When RuO4 adsorbed on chlorinated monoclinic HfO₂(-111) surface with 2.3 terminal and 6.9 bridging Cl atoms per nm² (slab cell with a surface area of 1.31 nm²) is calculated with transition-state theory on ωB97M-V//r2SCAN+rVV10 (remark: not checked against measurements; includes the strain of a crowded layer), the Arrhenius Ea for molecular desorption at 250 °C is 0.27 eV, the 150 °C rate constant for desorption as the intact molecule, as log10(k/s⁻¹) is 11.8, the 250 °C rate constant for desorption as the intact molecule, as log10(k/s⁻¹) is 12.4, the 350 °C rate constant for desorption as the intact molecule, as log10(k/s⁻¹) is 12.8 and the 450 °C rate constant for desorption as the intact molecule, as log10(k/s⁻¹) is 13.1.
We ran transition-state theory on rev-vdW-DF2//r2SCAN+rVV10 on the reaction O-[C3H9Si]* + Ru(EtCp)(NC4H4) → O-Ru(NC4H4)* + [C3H9Si]EtCp (Ru(EtCp)(NC4H4) = (ethylcyclopentadienyl)(pyrrolyl)ruthenium) at a full inhibitor layer of (dimethylamino)trimethylsilane (bound by SiMe3(NMe2) + H* → SiC3H9* + C2H7N; 2.8 per nm²), less one molecule per cell, on amorphous SiO₂ film surface with an areal OH density of 4.1/nm² (cell footprint 1.45 nm², gas pressure set to 10 Pa) (remark: not checked against measurements; a higher saddle may lie on the way; from a constrained structure, not a true saddle; one patch of a glass that a learned potential made; the slab has a lower form; with estimated vibrations) and found that its log10(k/s⁻¹) from the adsorbed state at 250 °C is -25.6.
We ran transition-state theory on ωB97M-V//r2SCAN+rVV10 on the reaction Si3H8 → SiH(SiH3)2* + H* (opening one of the surface's Si-Si bonds) on Si(110), with one H on each top Si atom (1.25 nm² cell, gas at 10 Pa) (remark: r2SCAN+rVV10 missed its lab check on sticking probabilities; the product can fall back, so it assumes a further step that takes 1 s; with estimated vibrations) and found that its log10 of the net rate per site in s⁻¹ at 150 °C, for this reaction in the absence of competing ones is -29.4, its log10 of the net rate per site in s⁻¹ at 250 °C, for this reaction in the absence of competing ones is -23.8, its log10 of the net rate per site in s⁻¹ at 350 °C, for this reaction in the absence of competing ones is -20.0 and its log10 of the net rate per site in s⁻¹ at 450 °C, for this reaction in the absence of competing ones is -17.5.
We ran transition-state theory on rev-vdW-DF2//r2SCAN+rVV10 on the reaction MoO2Cl2 → MoO2Cl2* (in which the surface's Ge-Si bond parts) on Si0.5Ge0.5(100)-(2×1), with one H on each dimer atom (1.22 nm² cell, gas at 10 Pa) (remark: this method missed its lab check on sticking probabilities; a spin crossing wasn't calculated; one random arrangement of the alloy; with estimated vibrations) and found that its log10(k/s⁻¹) from the adsorbed state at 250 °C is 4.0.